PET-OMat-S (machine-learned potential) run on monoclinic magnesium cadmium copper oxide MgCd₂Cu₂O₅ in Cm (remark: not the ground state) finished: lowest optical phonon at the zone centre (negative if imaginary) = 56.04 cm⁻¹
rVV10 run on C10H10F6IN2P in C2/m, -1.5% biaxial strain in the (100) plane, other dimensions held (remark: doubtful) finished: electron effective mass = 2.43 electron masses
r2SCAN+rVV10 run on tetragonal magnesium copper oxide MgCu₅O₆ in P4mm, at 3 GPa finished: density of states within about 0.4 eV of the Fermi level = 0.382 states/eV per atom
HSE run on LiZrRhPb in F-43m finished: bulk modulus = 130 GPa
HSE run on cubic Mg₃GeO in Pm3̄m (remark: doubtful: it includes the strain energy of another functional's geometry) finished: formation energy = -1.1 eV per atom
GGA-PBEsol run on Al5B2P5As2 in Imm2 finished: volume = 18 Å³ per atom
optB88-vdW run on tetragonal B₄P₃Bi in I4̄2m finished: volume = 14 Å³ per atom
r²SCAN run on monoclinic Ge₅Se₇ in C2/m, uniaxial strain ∥ [100]: +1% finished: longest distance from Ge to its first shell of neighbours = 3.323 Å, mean transverse strain = -0.279 %
r²SCAN run on OsSe4 in C2/m finished: mean distance from the Os site to its 6 nearest neighbours = 2.486 Å
HSE run on Sc2GeO5 in C2/c, +2% uniaxial strain along [010] finished: calculated smallest direct gap = 6.087 eV
DFT-LDA run on PbSrHf2O6 in P4/mmm, at 6 GPa finished: calculated band gap = 3.3 eV
AM05 run on hcp Nb in P6₃/mmc finished: density of states within about 0.2 eV of the Fermi level = 1.329 states/eV per atom, mean Fermi velocity = 5.074 10⁵ m/s